Simulation summary

Crystal & Theory & Remark & Activation energy from the adsorbed reactant [eV] \\
\hline
cyclo[C(CH)CH(O)CHCCCH]* → CHCCHCCCHCHO* on Ru(10-11) & RPBE//rev-vdW-DF2 & - & 0.98 \\
reaction Mo(CH3NCH2)(N(CH3)2)* → Mo(N(CH3)2)* + CH3NCH2* on Mo(110) & r2SCAN+rVV10//rev-vdW-DF2 & the same calculation in rev-vdW-DF2 missed its lab check & 1.04 \\